According to DFT-r2SCAN, Al diffusion along the Σ5 (210)[001] symmetric tilt grain boundary in fcc Ir (remark: this method missed its lab check) has an energy of the substitutional Al above the most stable state of Al there of 0.00 eV, an energy of the pair of substitutional Al and a vacancy on Ir sites above the most stable state of Al there of 1.31 eV and an energy of the Al interstitial or interstitialcy above the most stable state of Al there of 1.04 eV. At the DFT-r2SCAN level, Al diffusion along the Σ19 (116)[1-10] symmetric tilt grain boundary in bcc Mo (remark: this method missed its lab check) shows an energy of the substitutional Al above the most stable state of Al there of 0.00 eV, an energy of the pair of substitutional Al and a vacancy on Mo sites above the most stable state of Al there of 0.80 eV and an energy of the Al interstitial or interstitialcy above the most stable state of Al there of 0.30 eV. According to DFT-r2SCAN, Al diffusion along the Σ7 (111) twist grain boundary in fcc Cu (remark: this method missed its lab check) has an energy of the substitutional Al above the most stable state of Al there of 0.00 eV and an energy of the pair of substitutional Al and a vacancy on Cu sites above the most stable state of Al there of 0.56 eV.